First-principles data

* InGaAl₂O₆ (Cm): DFT-PBE (remark: doubtful: the cell and its end members may not have kept one structure) energy of mixing from GaAlO3 and InAlO3 in the Cm structure -25.11 meV/atom